Crystal	Symmetry	Theory	Result	expt.
GdBrCl	R3m, no. 160	HSE06+D3	maximum local magnetic moment 7.29 Bohr magnetons; net magnetization 1.16 T; energy of the lowest non-ferromagnetic order relative to the ferromagnetic state 0.0 meV per magnetic atom	-
CaCl2-type platinum(IV) oxide	-	DFT (PBE)	E<sub>form</sub> -0.5 eV atom⁻¹	PtO2 (phase not stated): formation enthalpy = -134 kJ/mol (298 K)